Computed values

According to r2SCAN, Ga8Sr3 (space group Immm) has a ρ(300 K) for 8 nm × 8 nm wire (r2SCAN, SOC-corrected where applicable) of 42.4 μΩ·cm, a Drude relaxation time at 300 K (r2SCAN, with any spin-orbit correction) of 10.5 fs, a r2SCAN Ziman electron-phonon resistivity at 77 K, SOC-corrected where applicable of 6.23 μΩ·cm, a plasma frequency (r2SCAN, with any SOC correction) of 3.76 eV, a temperature coefficient of the phonon-limited resistivity at 300 K (r2SCAN, with any spin-orbit correction) of 0.351 % per K and a r2SCAN electrical resistivity anisotropy ratio (max/min, including any SOC correction) of 6.32.
At the r2SCAN level, Ru2B3 (space group P63/mmc) shows a ρ(300 K) for 8 nm × 8 nm wire (r2SCAN, SOC-corrected where applicable) of 13.4 μΩ·cm, a Drude relaxation time at 300 K (r2SCAN, with any spin-orbit correction) of 39.3 fs, a r2SCAN Ziman electron-phonon resistivity at 77 K, SOC-corrected where applicable of 0.35 μΩ·cm, a plasma frequency (r2SCAN, with any SOC correction) of 4.90 eV, a temperature coefficient of the phonon-limited resistivity at 300 K (r2SCAN, with any spin-orbit correction) of 0.466 % per K and a resistivity anisotropy ρ_max/ρ_min of 1.93.